A free-standing (001) nanofilm (thickness 0.64 nm) of orthorhombic titanium disilicide (TiSi<sub>2</sub>) (Fddd) (a < b < c setting, 3 atomic planes) was studied in PBEsol on rescaled r²SCAN geometries, where its g(E<sub>F</sub>), electronic density of states per atom at the Fermi level equals 0.732 states/(eV atom).
Within r2SCAN meta-GGA, a defect pair of a substitutional In impurity at the Ga site and interstitial H in monoclinic gallium oxide (charge +1, at a 6-fold site of Ga, C1 symmetry, local vibrational mode: the highest of 3, mainly a stretch of O-H) is found to have a fraction of the mode's kinetic energy localized on the defect's H atom of 0.94 and a squared amplitude of the normalised mass-weighted eigenvector on one O atom at a distance of 1.00 Å from the defect H of 0.06.
Within r2SCAN meta-GGA, a defect pair of a substitutional C impurity at the Si site and the Si vacancy in low quartz (silica) (charge 0, atom: C with 4 O at 1.36 to 1.48 Å, part of the defect) is found to have a ground-state q<sub>Bader</sub>(C) of 2.24 e.
A C atom (bonded to H, O and 2 C) of intact adsorbed iPrOH on pristine ruthenium (0001) substrate (adsorbed at an areal density of 0.99/nm²) was studied in PBEsol ΔSCF on r²SCAN+rVV10 geometries, where its C 1s core-level binding energy (CLBE, Fermi-level reference, aligned to one measured peak) equals 286.19 eV.
cubic silicon (Si) (Fd-3m) (uniaxial strain ⊥ (100), zero transverse strain) was studied in r2SCAN meta-GGA, where its stored elastic energy at 1.2% elongation equals 1.5 meV/atom, its stored elastic energy at 3% elongation equals 9.4 meV/atom, its stored elastic energy at 6% elongation equals 36.7 meV/atom, its stored elastic energy at 9% elongation equals 80.7 meV/atom, its stored elastic energy at 12% elongation equals 139.9 meV/atom and its stored elastic energy at 15% elongation equals 213.0 meV/atom.
polar o-ZrO<sub>2</sub> with 3.12% of the cations replaced by Zn and 1.56% of the O sites left vacant as compensation (ε<sub>biax</sub> = 0%, (111) film, one Zr<sub>31</sub>ZnO<sub>63</sub> SQS, monodomain, axes: 1 long, 3 along P (P = 0 in fluorite)) was studied in r2SCAN meta-GGA (remark: not checked against measurements), where its second-order elastic constant C44 equals 78 GPa, its second-order elastic constant C55 equals 74 GPa and its second-order elastic constant C66 equals 108 GPa.
t-Hf<sub>0.5</sub>Zr<sub>0.5</sub>O<sub>2</sub>:Ga (P42/nmc) with 12.5% Ga on the cation sublattice and 3.12% charge-compensating V_O on the O sublattice (0% biaxial strain relative to the polar phase's (111) plane, lowest-energy orientation for this phase, one Hf<sub>14</sub>Zr<sub>14</sub>Ga<sub>4</sub>O<sub>62</sub> SQS cell) was studied in r²SCAN+rVV10 (remark: the tetragonal cell is distorted, and is tetragonal only on average), where its average Born effective charge of Ga equals 3.31 e, its average Born effective charge of Hf equals 5.17 e, its average Born effective charge of Zr equals 5.28 e and its average Born effective charge of O equals -2.57 e.
the CCHCHCHCC* + O* → CCCHCHCC* + OH* step on the (321) surface of Mo was studied in rev-vdW-DF2 (remark: this method missed its lab check), where its activation barrier from reactants adsorbed at infinite separation equals 1.63 eV.
Within r2SCAN meta-GGA, an O atom (bonded to 1 In, 1 Ga and 2 Zn; 3.48 Å from the defect) at interstitial H (charge -1; as a hydroxyl; nearest metals Zn at 2.5 Å, In at 2.7 Å, In at 2.7 Å, In at 2.9 Å and Ga at 3.1 Å) in amorphous indium gallium zinc oxide with an atomic ratio of In:Ga:Zn = 4:2:3 (remark: not checked against measurements; a learned potential made the glass; it may ionize in a larger cell; metals trap two of the electrons, and in HSE06 such forms are almost never as stable as charge +1; without the cell's charged background, about 0.2 eV higher per unit of positive charge; with the core hole its sign may differ) is found to have an O 1s BE shift (initial state only) vs. mean O BE of the defect-free film of 0.66 eV and an initial-state oxygen 1s core-electron binding energy minus that of the same atom without the defect of -0.17 eV.
A Zn atom (bonded to 4 O; 3.87 Å from the defect) at an O vacancy holding two H (charge 0; as two H on metals; the missing O was bonded to 1 Ga and 3 Zn; nearest metals Ga at 1.9 Å, Zn at 2.0 Å, Zn at 2.0 Å, Zn at 2.3 Å and Ga at 3.4 Å) in amorphous indium gallium zinc oxide with an atomic ratio of In:Ga:Zn = 1:3:6 was studied in r2SCAN meta-GGA (remark: not checked against measurements; a learned potential made the glass; with the core hole its sign may differ), where its Zn 1s BE shift (initial state only) vs. mean Zn BE of the defect-free film equals 0.47 eV and its initial-state zinc 1s core-electron binding energy minus that of the same atom without the defect equals -0.10 eV.
the gas-phase dissociative ionization e⁻ + SnF4(NMe3) → SnF4 + NMe3⁺ + 2 e⁻ was studied in B2GP-PLYP-D3(BJ)//ωB97X-D3(BJ) (remark: not checked against measurements), where its 0 K thermochemical threshold energy equals 9.24 eV.
Sc replacing In at the coherent twin interface with (111) twin plane in cubic indium phosphide (InP) (F-43m) (rotation twin, q = 0) was studied in r²SCAN (VASP) (remark: not checked against measurements), where its ΔE<sub>seg</sub> (site adjacent to the fault plane, nearest position, negative = segregation favored) equals -0.031 eV and its change in the fault energy per 1% of sites (of the In sites, estimated for a dilute random solution) equals -0.6 mJ/m².
Within HSE06 hybrid DFT, polar o-HfO<sub>2</sub> with 9.38% of the cations replaced by Ni and 4.69% of the O sites left vacant as compensation (unstressed, one Hf<sub>29</sub>Ni<sub>3</sub>O<sub>61</sub> special quasi-random structure, single-domain, long axis labelled 1, positive 3 along the polarization relative to the fluorite parent phase) (remark: not checked against measurements) is found to have a piezoelectric stress coefficient e<sub>33</sub> of -0.73 C/m2, a piezoelectric stress coefficient e<sub>31</sub> of -0.66 C/m2, a piezoelectric stress coefficient e<sub>32</sub> of -0.69 C/m2, a piezoelectric stress coefficient e<sub>15</sub> of 0.00 C/m2 and a piezoelectric stress coefficient e<sub>24</sub> of 0.85 C/m2.
A substitutional Al impurity at the Hf site in monoclinic ordered Hf<sub>0.5</sub>Zr<sub>0.5</sub>O<sub>2</sub> (Pc) (polar orthorhombic phase, Hf and Zr in alternate (001) planes, charge -1, atom: O with 1 Al at 2.04 Å, 2 Zr at 2.10 to 2.26 Å and 1 Hf at 2.33 Å, 2.0 Å from the defect) was studied in PBEsol ΔSCF on r²SCAN geometries (remark: such values missed their lab check), where its O 1s binding energy shift with respect to the corresponding site in the pristine bulk equals -0.48 eV and its O 1s core-level binding energy shift relative to the average over O sites in the perfect crystal equals -0.25 eV.
Within LAK on r²SCAN geometries, an O atom (bonded to 2 Ga and 1 Zn; 3.51 Å from the defect) at interstitial H (charge -1; as a hydroxyl; nearest metals Ga at 2.4 Å, Zn at 2.5 Å, Ga at 2.5 Å, Zn at 2.7 Å and Zn at 2.8 Å) in a-InGaZnO<sub>4</sub> cooled at a rate of 3 × 10¹² K/s (remark: such values missed their lab check; a learned potential made the glass; it may ionize in a larger cell; metals trap two of the electrons, and in HSE06 such forms are almost never as stable as charge +1; includes a lasting rearrangement of the glass) is found to have an oxygen-17 quadrupolar coupling C_Q of 4.70 MHz.
Within r2SCAN meta-GGA, an O atom (bonded to 4 In; 3.95 Å from the defect) at interstitial H (charge +1; as a hydroxyl; nearest metals Zn at 2.3 Å, In at 2.6 Å, In at 2.7 Å, In at 2.8 Å and In at 2.8 Å) in amorphous InZnO_x (In/Zn = 2/1) (remark: such values missed their lab check; a learned potential made the glass) is found to have an oxygen-17 quadrupolar coupling C_Q of 2.83 MHz and an EFG asymmetry parameter η of 0.09.